Task: estimate the CCSD(T)//ωB97X-D3(BJ) result for the gas-phase dissociative electron attachment e⁻ + InCl3(CO) → InCl2(CO)⁻ + Cl (remark: not checked against measurements).
Answer: reaction threshold energy from thermochemistry at 0 K 0.57 eV

Task: estimate the CCSD(T)//ωB97X-D3(BJ) result for the electron-impact fragmentation of CH2F2 gas into the cation CHF2⁺ and the atomic anion H⁻ (remark: not checked against measurements).
Answer: reaction threshold energy from thermochemistry at 0 K 12.27 eV

Q: What does r2SCAN-D4//ωB97X-D3(BJ) give for the gas-phase dissociative ionization e⁻ + Me2S → SMe + CH3⁺ + 2 e⁻ (parent molecule: dimethyl sulfide) (remark: not checked against measurements)?
A: The reaction threshold energy from thermochemistry at 0 K is 13.00 eV.

Q: What does PBE0-D3(BJ)//ωB97X-D3(BJ) give for F-atom loss on electron ionization of gaseous TiF2Cl2 (products: TiFCl2⁺ + F + 2 e⁻) (remark: not checked against measurements)?
A: The reaction threshold energy from thermochemistry at 0 K is 14.50 eV.

Q: What does ωB97M-V//ωB97X-D3(BJ) give for the gas-phase dissociative electron attachment e⁻ + MeOCH2CH2OMe → CH3OCHCH2OCH3⁻ (as loosely held pieces) + H (parent molecule: 1,2-dimethoxyethane) (remark: not checked against measurements)?
A: The reaction threshold energy from thermochemistry at 0 K is 2.68 eV.

Task: estimate the CCSD(T)//ωB97X-D3(BJ) result for Mo⁺ production in the gas phase through e⁻ + MoI → Mo⁺ + I + 2e⁻ (remark: not checked against measurements; includes a large, rough spin-orbit shift).
Answer: reaction threshold energy from thermochemistry at 0 K 9.61 eV

Task: estimate the PBE0-D3(BJ)//ωB97X-D3(BJ) result for the gas-phase dissociative ionization e⁻ + SiH2(OMe) → SiH2 + OCH3⁺ (rearranged) + 2 e⁻ (remark: not checked against measurements).
Answer: reaction threshold energy from thermochemistry at 0 K 11.08 eV

Task: estimate the PBE0-D3(BJ)//ωB97X-D3(BJ) result for dissociative electron attachment to gas-phase InCl(OH)2 producing InCl(OH)⁻ and OH (remark: not checked against measurements).
Answer: reaction threshold energy from thermochemistry at 0 K 0.51 eV

Task: estimate the B2GP-PLYP-D3(BJ)//ωB97X-D3(BJ) result for electron ionization of gaseous HfCl4(NH3) with neutral loss of HfCl4 to leave NH3⁺ and 2 free electrons (remark: not checked against measurements).
Answer: reaction threshold energy from thermochemistry at 0 K 11.05 eV

Q: What does CCSD(T)//ωB97X-D3(BJ) give for the gas-phase dissociative electron attachment e⁻ + Hf(SiH3)4 → Hf(SiH3)3⁻ + SiH3 (remark: not checked against measurements; a ground state's spin is unsure)?
A: The reaction threshold energy from thermochemistry at 0 K is 0.89 eV.

Q: What does ωB97M-V//ωB97X-D3(BJ) give for the gas-phase dissociative ionization e⁻ + WCl5(OMe2) → WCl5 + Me2O⁺ + 2 e⁻ (remark: not checked against measurements)?
A: The reaction threshold energy from thermochemistry at 0 K is 10.58 eV.

Q: What does PBE0-D3(BJ)//ωB97X-D3(BJ) give for the gas-phase dissociative electron attachment e⁻ + Se(OH) → Se⁻ + OH (remark: not checked against measurements)?
A: The reaction threshold energy from thermochemistry at 0 K is 0.83 eV.